Computed values

compound, space group, system, theory, work of adhesion W_ad on Li(001) (r2SCAN) [J/m²], wetting ratio with the lithium (001) surface calculated using the r²SCAN meta-GGA, γ_int with Li(001) (r2SCAN) [J/m²]
LiCl, P63mc, partner: Li(001), r2SCAN meta-GGA, 0.23, 0.25, 0.48